{"compound": "Rh2Cu", "space_group": "I4/mcm", "system": "(101) surface, 9.1 Å film", "method": "DFT-PBE", "theoretical VBM–CBM gap [eV]": 0.0}
{"compound": "CuZnS₂", "space_group": "P3m1", "system": "(112̄0) surface plane, 5.6 Å thick", "method": "DFT-PBE", "theoretical VBM–CBM gap [eV]": 0.0}
{"compound": "NaYF₄", "space_group": "R3̄m", "system": "(112̄0) surface plane, 3.8 Å thick", "method": "HSEsol", "theoretical VBM–CBM gap [eV]": 8.5}
{"compound": "Ti2GeO6", "space_group": "C222", "method": "DFT-PBE", "theoretical VBM–CBM gap [eV]": 3.7}